{"formula": "monoclinic HfO2", "sg": "P21/c, No. 14", "case": "Au_i, net charge +1 e", "xc": "r2SCAN", "remark": "such values missed their lab check, which had only other elements; the frozen core may make Hf's shifts 10 to 20% too large", "Hf 4f binding energy shift from the defect-free crystal in the initial-state approximation, for one atom 2.7 Å from the defect centre (lower value of 2 site types at this distance) [eV]": 0.25, "initial-state chemical shift of the hafnium 4f binding energy, referenced to the perfect lattice, for the atom with the higher value of 2 distinct kinds lying 2.7 Å from the centre of the defect [eV]": 0.40, "initial-state chemical shift of the Hf 4f binding energy with respect to the defect-free host, averaged over 2 atoms located 2.8 Å from the center of the defect [eV]": 0.32, "Hf 4f XPS binding energy shift from the pristine host (initial-state approximation, one atom 3.0 Å away from the defect center) [eV]": 0.27, "Hf 4f XPS binding energy shift from the pristine host (initial-state approximation, one atom 3.1 Å away from the defect center) [eV]": 0.38}
{"formula": "HfZrO4", "sg": "Pc", "case": "C on O's site next to N on O's site, polar orthorhombic phase, Hf and Zr in alternate (001) planes, charge +3, on the O site with 2 Hf at 2.04 to 2.13 Å and 1 Zr at 2.17 Å and the O site with 2 Hf at 2.13 to 2.25 Å and 2 Zr at 2.13 to 2.26 Å", "xc": "r2SCAN", "remark": "such values missed their lab check, which had only other elements; the frozen core may make Hf's shifts 10 to 20% too large", "Hf 4f XPS binding energy shift from the pristine host (initial-state approximation, one atom 2.0 Å away from the defect center) [eV]": 0.17, "Hf 4f XPS binding energy shift from the pristine host (initial-state approximation, one atom 2.8 Å away from the defect center) [eV]": 0.58, "Hf 4f XPS binding energy shift from the pristine host (initial-state approximation, one atom 3.3 Å away from the defect center) [eV]": 0.62}
{"formula": "HfSiO4", "sg": "I41/amd", "case": "interstitial H next to interstitial H, charge 0", "xc": "r2SCAN", "remark": "such values missed their lab check, which had only other elements; the frozen core may make Hf's shifts 10 to 20% too large", "Hf 4f XPS binding energy shift from the pristine host (initial-state approximation, one atom 2.2 Å away from the defect center) [eV]": 0.21, "initial-state chemical shift of the Hf 4f binding energy with respect to the defect-free host, averaged over 2 atoms located 2.8 Å from the center of the defect [eV]": 0.11}